First-principles data

Crystal; Functional; Remark; Result
interface of GaAs with AlGaAs (87.5% Al) (substrate: GaAs(110)); HSE06+SOC; -; "conduction band offset of Al0.875Ga0.125As with respect to GaAs 0.152 eV; valence band offset of GaAs with respect to Al0.875Ga0.125As 0.504 eV; calculated band gap Eg of GaAs 1.304 eV; calculated band gap Eg of Al0.875Ga0.125As 1.961 eV"
P4/mmm CoPt(100) on Pn-3m Ag2O(110); r2SCAN+rVV10; -; "shortest distance across the interface 1.85 Å; interface dipole potential step ΔV 0.62 eV"
film of crystalline Al3W on a-Al2O3, with 2 interfacial O atoms per nm²; r2SCAN with HSE06 band edges; "a learned potential made the glass; doubtful"; p-SBH 4.642 eV
P-421m BaTe3(100) on I41/amd NbBO4(110); r2SCAN+rVV10; -; "W_sep 0.60 J/m²; shortest distance across the interface 2.58 Å; interface dipole potential step ΔV -0.81 eV"